* GeWO₅ (space group #107), under an applied pressure of 6 GPa: revPBE computed energy band gap 2.0 eV
* Sn₃S₅Se (space group #156): PBE+D3(BJ) computed energy band gap 0.8 eV